We ran DFT (PBEsol) on the (110) surface of Ru2ZnSi (P4/mmm) (8.2 Å film) and found that its DOS near E<sub>F</sub> (about ±0.2 eV) is 1.039 states/eV per atom.
We ran LDA (VWN) on a slab cut parallel to the (111) plane of RuGe<sub>2</sub> (ruthenium germanide) (around 14 angstroms thick, outermost germanium swapped out for silicon) and found that its DOS near E<sub>F</sub> (about ±0.2 eV) is 0.680 states/eV per atom.
When a (010)-oriented surface of monoclinic TiPdSi<sub>2</sub> (titanium palladium silicide) (P2<sub>1</sub>/m) (3.5 Å thick) is calculated with DFT (PBEsol), the DOS near E<sub>F</sub> (about ±0.2 eV) is 0.788 states/eV per atom.
When tetragonal intermetallic InBi (P4/nmm) is calculated with WC (remark: doubtful), the DOS near E<sub>F</sub> (about ±0.2 eV) is 0.294 states/eV per atom.
We ran DFT (PBEsol) on orthorhombic CuSbS<sub>2</sub> (Pmn2<sub>1</sub>) and found that its DOS near E<sub>F</sub> (about ±0.2 eV) is 0.110 states/eV per atom.
We ran DFT (PBEsol) on a (010)-oriented surface of alpha-Ga (7.6 Å thick) and found that its DOS near E<sub>F</sub> (about ±0.2 eV) is 0.402 states/eV per atom.
We ran r2SCAN meta-GGA on a (110)-oriented surface of cubic intermetallic Ru<sub>2</sub>CoSn (Fm-3m) (4.3 Å thick) and found that its DOS near E<sub>F</sub> (about ±0.2 eV) is 0.915 states/eV per atom, its spin polarization near E<sub>F</sub> is -28.99 % and its largest on-site spin moment is 2.223 μ_B.
When a (100)-oriented surface of orthorhombic FeNiB<sub>2</sub> (iron nickel boride) (Pmn2<sub>1</sub>) (9.2 Å thick) is calculated with DFT (PBE) (remark: doubtful), the DOS near E<sub>F</sub> (about ±0.2 eV) is 0.483 states/eV per atom.